## C2Hf2MoN (space group Imm2)
HSE06 hybrid DFT results
N(E) within ~0.2 eV of EF: 0.282 states/eV per atom

## AuFe4Ti5 (space group P4/mmm)
AM05 results
N(E) within ~0.2 eV of EF: 0.475 states/eV per atom

## S4Te2Ti3 (space group P-3m1), (0001) in-plane biaxial strain of -1.5%
HSE06+D3(BJ) results
N(E) within ~0.2 eV of EF: 0.235 states/eV per atom

## Nb5Ta (space group P-62m)
HSE06 hybrid DFT results
N(E) within ~0.2 eV of EF: 1.071 states/eV per atom

## MoNiCuAl (space group P4mm), +1% biaxial strain in the (100) plane
DFT (PBEsol) results
N(E) within ~0.2 eV of EF: 0.511 states/eV per atom
average band velocity magnitude at EF: 4.744 10⁵ m/s
energy difference ΔE with respect to the unstrained lattice: 2.096 meV atom⁻¹
average in-plane stress (σxx + σyy)/2 (tensile > 0): 2.775 GPa

## As2MoTi (space group Pmc21), -1% uniaxial deformation along [001]
WC results
N(E) within ~0.2 eV of EF: 0.447 states/eV per atom

## Al4IrPt3Sr2 (space group P-4m2)
DFT-LDA results
N(E) within ~0.2 eV of EF: 0.434 states/eV per atom

## Cr3Ir (space group Pm-3n), at 10 GPa
optB88-vdW results
N(E) within ~0.2 eV of EF: 1.434 states/eV per atom

## V2MoGe (space group Ama2)
DFT-LDA results
N(E) within ~0.2 eV of EF: 0.718 states/eV per atom

## GaPdU (space group P-62m)
optB86b-vdW results
N(E) within ~0.2 eV of EF: 1.749 states/eV per atom
spin polarization around the Fermi energy: 68.13 %
maximum local spin moment: 1.973 Bohr magnetons

## TiRu2Al5 (space group Cm)
r2SCAN meta-GGA results
N(E) within ~0.2 eV of EF: 0.533 states/eV per atom

## BaPd2Sb2Zr (space group P-3m1), (0001) in-plane biaxial strain of -1.5%
HSE06 hybrid DFT results
N(E) within ~0.2 eV of EF: 0.316 states/eV per atom